According to r2SCAN+U (on a learned potential's structures, which DFT didn't relax again where its forces were small, with any size correction from that potential's own relaxations), gadolinium vanadate (I41/amd, #141) has a migration barrier for interstitial H along the easiest path of 0.36 eV.
According to r2SCAN+U (on a learned potential's structures, which DFT didn't relax again where its forces were small, with any size correction from that potential's own relaxations), Sc2V3O8 (P-1) has a migration barrier for interstitial H along the easiest path of 1.022 eV.